First-principles data

MACE-MPA-0 (machine-learned potential) run on BaSrZrTiO6 (P4/nmm, No. 129) finished: volume = 14 A^3/atom
PET-OMAD-S (machine-learned potential) run on InGa2AlSb4 (R3m, No. 160) finished: volume = 30 A^3/atom
PET-OMat-S (machine-learned potential) run on Ni3Cr (I4/mmm, No. 139) (remark: not the ground state) finished: volume = 11 A^3/atom
rev-vdW-DF2 run on Ge2V2Te5 (P-3m1, No. 164) finished: volume = 26 A^3/atom